As3Be2PSi2 in C2 was studied in hybrid DFT (HSE06) (remark: doubtful: it includes the strain energy of another functional's geometry), where its mixing enthalpy with respect to I-42d BeSiP2 and I-42d BeSiAs2 equals 4.235 meV atom⁻¹.